bixbyite In2O3 [Ia-3], Mg on In's site next to W on In's site, charge +2, on the In site with 6 O at 2.18 Å and the In site with 6 O at 2.13 to 2.23 Å | r2SCAN meta-GGA (remark: such values missed their lab check, which had only other elements) | initial-state In 3d core-level shift ΔEB with respect to the perfect crystal for the atom at 2.9 Å from the defect centre: 0.79 eV | initial-state In 3d core-level shift ΔEB with respect to the perfect crystal for the atom at 3.2 Å from the defect centre: 0.83 eV | initial-state In 3d core-level shift ΔEB with respect to the perfect crystal for the atom at 4.0 Å from the defect centre: 0.90 eV | initial-state In 3d core-level shift ΔEB with respect to the perfect crystal for the atom at 4.3 Å from the defect centre: 0.35 eV | initial-state In 3d core-level shift ΔEB with respect to the perfect crystal for the atom at 4.4 Å from the defect centre: 0.35 eV | initial-state In 3d core-level shift ΔEB with respect to the perfect crystal for the atom at 4.9 Å from the defect centre: 0.27 eV